{"compound": "Al2 Dy1 La5", "space_group": "Pmmn, no. 59", "method": "r²SCAN", "formation energy [eV/atom]": -0.24}
{"compound": "TlAsTe2", "space_group": "R-3m", "method": "r²SCAN+rVV10", "remark": "without LO-TO splitting", "highest zone-center phonon frequency [cm-1]": 160}
{"compound": "Cs2GeF6", "space_group": "Fm-3m", "method": "HSE", "calculated least direct gap [eV]": 8.74}
{"compound": "Fe3 Ge1 Ru4", "space_group": "Im-3m, no. 229", "method": "GGA-PBE", "density [g/cm³]": 10.15, "energy above competing phases [meV/atom]": 55, "cohesive energy [eV/atom]": 5.70, "states at Fermi level [per eV per atom]": 0.92}
{"compound": "clinoenstatite-type MgGeO3", "method": "r²SCAN", "mean electron effective mass [m_e]": 0.39}
{"compound": "As1 Bi1 Sb1", "space_group": "P3m1, no. 156", "method": "r²SCAN+rVV10", "volume [Å³/atom]": 28.9}
{"compound": "Co1 Ge1 Ti1", "space_group": "P-62m, no. 189", "method": "r²SCAN", "formation energy [eV/atom]": -0.57}
{"compound": "rock-salt PbPo", "system": "temperature: 300", "method": "r²SCAN+rVV10", "lattice thermal conductivity in its best direction at 300 K by the Boltzmann equation in r2SCAN [W/(m K)]": 1.77, "mean lattice thermal conductivity with one isotope of each element at 300 K by the Boltzmann equation in r2SCAN [W/(m K)]": 1.77, "share of the heat-carrying phonons' scattering that is by four-phonon collisions at 300 K by the Boltzmann equation in r2SCAN [%]": 21, "free path beyond which half of the heat is carried at 300 K by the Boltzmann equation in r2SCAN [nm]": 5.5, "lattice thermal conductivity along a at 300 K by the Boltzmann equation in r2SCAN [W/(m K)]": 1.77, "lattice thermal conductivity along b at 300 K by the Boltzmann equation in r2SCAN [W/(m K)]": 1.77}
{"compound": "K1 Na2 O4 V1", "space_group": "I-42m, no. 121", "method": "HSE", "calculated least direct gap [eV]": 5.55}
{"compound": "LiNb2S4", "space_group": "P-3m1", "method": "anisotropic Eliashberg theory in PBEsol", "superconducting temperature by anisotropic Eliashberg theory [K]": 1.5}
{"compound": "Cl2 F4 N2 O4", "space_group": "P1, no. 1", "method": "PBE+D3", "volume [Å³/atom]": 17.8}
{"compound": "Ca2 K1 O4 Y1", "space_group": "Cmmm, no. 65", "method": "r²SCAN+rVV10", "net magnetic moment [μB/atom]": 0.00}